DFT results

According to DFT-r2SCAN, Hf1 O4 Ti1 (P2_12_12) has an ε_elec from r2SCAN of 5.52.

According to DFT-r2SCAN, Ba2 O7 Si2 Zn1 (C2/c) has a magnetization M of 0.00 μB/atom.